Within TASK on r2SCAN geometries, Hf-substituted InAs (F-43m, 3.12% Hf occupancy on the In site, 5.6×10²⁰ cm⁻³) (periodic array of neutral dopants, at the undoped r2SCAN+rVV10 lattice, no spin-orbit coupling) (remark: not checked against measurements; dopant states pin the Fermi level, so the carrier count is an estimate) is found to have a band centre of the minority-spin Hf d states in the conduction band above the VBM of 2.36 eV, a bottom of the Hf d level in the conduction band in the minority-spin channel, referenced to the valence band maximum of 2.23 eV, a top of the minority-spin Hf d level in the conduction band above the valence band edge of 2.60 eV, an electron occupancy of the spin-down (minority) Hf d level in the conduction band of 0.0 % and a percentage of the minority-spin Hf d level in the conduction band residing on the Hf atom of 39 %.